Compound	Case	Theory	Remark	log10[k_des,mol (s⁻¹)] at 150 °C	log10[k_des,mol (s⁻¹)] at 250 °C	log10[k_des,mol (s⁻¹)] at 350 °C	log10[k_des,mol (s⁻¹)] at 450 °C
SiOCH, modeled as methylated amorphous SiO2 with 2.8 Si-CH3 and 1.4 OH per nm²	H2 adsorbed on a full inhibitor layer of hexamethyldisilazane (bound by SiMe3(NHSiMe3) + H* → SiC3H9* + SiC3H11N; 0.7 per nm²), 1.45 nm² cell	transition-state theory on ωB97M-V//r2SCAN+rVV10	r2SCAN+rVV10 missed its lab check on layers' densities and losses; one patch of a glass that a learned potential made; the slab may have a lower form	12.9	12.9	12.8	12.8